Calculated properties

Within DFT (PBEsol), CaSiF6 [R-3] is found to have a calculated VBM–CBM gap of 7.7 eV. Within DD-PBE0, KTlO [C2/m] (-3.6% strain along [010], no Poisson relaxation) is found to have a calculated VBM–CBM gap of 2.1 eV. NiAuAg₄ [P4/mmm] was studied in DFT (r2SCAN), where its formation energy per atom equals 0.3 eV per atom. SrY₂F₈ [P4/mmm] was studied in SevenNet-l3i5 (machine-learned potential) (remark: without LO-TO splitting), where its ω_max(Γ) equals 448 cm^-1. NbW2Mo8 [C2/m] (-0.8% biaxial strain in the (010) plane) was studied in DFT (r2SCAN), where its a-axis length equals 9.930 angstrom, its cell parameter along the b axis equals 3.182 angstrom, its lattice parameter c equals 11.33 angstrom, its mass density equals 11.81 g/cm^3, its ⟨dNN⟩ equals 2.717 angstrom and its min. Nb–1NN distance equals 2.748 angstrom. TaRuFeAl [F-43m] was studied in N12, where its mean atomic volume equals 13 Å³/atom. C4H4GaI3N2 [P-1] (-1.6% biaxial strain in the (001) plane) was studied in rVV10, where its calculated VBM–CBM gap equals 2.0 eV. Ca₂LaYIn₄Si₄ [C2/m] was studied in hybrid DFT (HSE06), where its formation energy per atom equals -0.4 eV per atom.